DFT results

Formula & Space group & System & Method & Remark & top zone-centre optical mode [cm^-1] \\
\hline
PbMg₃SeTe₃ & #156 & keeping the HgMg₃SeTe₃ lattice & DFT-PBEsol & without LO-TO splitting & 309 \\
Fe3Ge & Pm-3m & +0.8% biaxial strain in the (001) plane & DFT-PBEsol & without LO-TO splitting & 285 \\